Calculated properties

| Formula | Space group | Case | Theory | Result |
|---|---|---|---|---|
| Ta2CO | P4/mmm | on the lattice of Zr2CO | DFT (r2SCAN) | lowest ω_opt(Γ) (< 0 if imaginary) -235.8 cm-1 |
| CdSn3Se4 | P4/mmm | - | DFT (LDA) | lowest ω_opt(Γ) (< 0 if imaginary) 26.30 cm-1 |
| CN6O | Pnma | pressure: 8 GPa | HSE06+D3(BJ) | lowest ω_opt(Γ) (< 0 if imaginary) 49.30 cm-1 |
| Sc2S | P-3m1 | +3.6% uniaxial strain along [1-100] | hybrid DFT (HSE06) | lowest ω_opt(Γ) (< 0 if imaginary) 178.6 cm-1 |
| ZrSn2O6 | P-31m | - | vdW-DF3-opt1 | lowest ω_opt(Γ) (< 0 if imaginary) 96.37 cm-1 |
| SrAgSCl | P4/nmm | - | DFT (r2SCAN) | lowest ω_opt(Γ) (< 0 if imaginary) 40.97 cm-1; one-third of the trace of the high-frequency dielectric tensor 5.078; mean long-wavelength refractive index 2.253 |
| SrCd3O4 | Pm-3m | on the lattice of Cd3HgO4 | DFT-PBEsol | lowest ω_opt(Γ) (< 0 if imaginary) 94.77 cm-1 |
| Ag7Sn | Fm-3m | +1.5% (111) biaxial strain, out-of-plane dimension fixed | hybrid DFT (HSE06) | lowest ω_opt(Γ) (< 0 if imaginary) 58.67 cm-1 |
| RbMgSbI6 | P312 | pressure: 8 GPa | BEEF-vdW | lowest ω_opt(Γ) (< 0 if imaginary) -42.18 cm-1 |
| Na2WO4 | I-42m | - | DFT-PBEsol | lowest ω_opt(Γ) (< 0 if imaginary) 114.2 cm-1 |
| CSi3 | P-6m2 | - | DFT-PBEsol | lowest ω_opt(Γ) (< 0 if imaginary) 63.20 cm-1 |
| AlB2-type ZrB2 | P6/mmm | -1% biaxial strain parallel to (10-10) | DFT-PBEsol | lowest ω_opt(Γ) (< 0 if imaginary) 468.0 cm-1 |
| SrPtO3 | Cmcm | - | DFT-PBEsol | lowest ω_opt(Γ) (< 0 if imaginary) 103.4 cm-1 |
| Na3TeF | Pm-3m | -2.4% biaxial strain parallel to (001) | DFT-PBEsol | lowest ω_opt(Γ) (< 0 if imaginary) 111.3 cm-1 |
| WMo2S2Se4 | Cm | [010] axis strained uniaxially by +1.2% | GFN1-xTB (tight binding) | lowest ω_opt(Γ) (< 0 if imaginary) 79.84 cm-1 |
| SrZnO2 | Pnma | pressure: 8 GPa | hybrid DFT (HSE06) | lowest ω_opt(Γ) (< 0 if imaginary) 37.25 cm-1 |